Calculated properties

Calculations on interstitial P in Mo3Al [Pm-3n] (under 1 bar of P2, if no compound forms) with r²SCAN (remark: not checked against measurements) yield a log10 of the phosphorus solubility (atoms per host atom) at 100 °C of -50.4, a log10 of the phosphorus solubility (atoms per host atom) at 400 °C of -29.9 and a log10 of the phosphorus solubility (atoms per host atom) at 800 °C of -20.3.
Calculations on P_{i} in HfN [#225] (host N forced off its site and replaced there by P, exposed to 1 bar PH3 + 1 bar H2, compound formation suppressed) with RPBE on rescaled r²SCAN geometries (remark: not checked against measurements; the small cell strains the interstitial, raising its energy) yield a log10 of the phosphorus solubility (atoms per host atom) at 100 °C of -79.7, a log10 of the phosphorus solubility (atoms per host atom) at 400 °C of -43.8 and a log10 of the phosphorus solubility (atoms per host atom) at 800 °C of -27.1.